With GFN1-xTB (tight binding), we obtain for tetragonal Al2 As1 P1 [I$\bar{4}$2d] a C$_{44}$ of 45.80 GPa, a polycrystalline Poisson's ratio ν (Hill average) of 0.289, an empirically estimated Vickers hardness of 5.107 GPa, a longitudinal sound velocity v$_l$ (polycrystalline) of 6.067 km/s, a transverse elastic wave velocity in the polycrystal of 3.306 km/s and a θ$_D$ from elastic constants of 395.2 K.

With PBEsol, we obtain for trigonal Ca1 Ga1 H1 Si1 [P3m1] (remark: without LO-TO splitting) a highest phonon wavenumber at q = 0 (without LO–TO splitting) of 1154 cm-1.